DFT results

* gas-phase dissociation Hf(iPr)Cl3 → Hf(iPr)Cl2 + Cl: r²SCAN-D4//ωB97X-D3(BJ) (remark: not checked against measurements) BDE at 0 K 5.46 eV